At the r2SCAN+rVV10 level, AgBrCl2 in #166 shows a formation energy per atom of -0.38 eV per atom.

At the r2SCAN level, HfGe2 in #180 shows a formation energy per atom of -0.42 eV per atom.

At the r2SCAN level, RbTa(AsO4)2 in C2/m shows a formation energy per atom of -2.00 eV per atom.

At the r2SCAN+rVV10 level, Rb3Tl4Cl8 in #12 shows a formation energy per atom of -1.55 eV per atom.

At the r2SCAN+rVV10 level, Cs5BiO4F2 in #38 shows a formation energy per atom of -1.91 eV per atom.

According to r2SCAN+rVV10, NaHgI in #139 has a formation energy per atom of -0.88 eV per atom.

According to r2SCAN, ScPd15Cu4 in #123 has a formation energy per atom of -0.22 eV per atom.

According to r2SCAN+U, YbCo4O8 in #12 has a formation energy per atom of -1.55 eV per atom.